r²SCAN predicts that an H atom (neighbours Zn at 1.61 Å (which has 3 O), Zn at 1.87 Å (4 O); nearest O at 2.53 and 2.53 Å) at an O vacancy with one H 2.4 Å away (charge -1; as H on metal; the missing O was bonded to 2 In and 2 Zn; the metals nearest to the vacant site are In at 1.8 Å, Zn at 2.2 Å, In at 2.4 Å, Zn at 2.4 Å and Zn at 3.5 Å) in amorphous indium-zinc oxide (1:2 In:Zn) (remark: such values missed their lab check, which had only other elements; a learned potential made the glass; it may ionize in a larger cell; metals trap two of the electrons, and in HSE06 such forms are almost never as stable as charge +1) has a quadrupolar coupling C_Q(²H) of 0.061 MHz and a quadrupole asymmetry parameter η of 0.25.